Simulation summary

Q: What does r2SCAN+rVV10 give for the hydroxylated bixbyite In2O3(111) surface bearing 3.4 bridging OH/nm², after 3.4 OH/nm² were substituted by Br (1.78 nm² cell) (remark: from a provisional projection)?
A: The ICOHP(Br-In), mean for added Br bonded to 2 In is -2.87 eV and the mean Br-In bond order (ICOBI) for added Br bonded to 2 In is 0.43.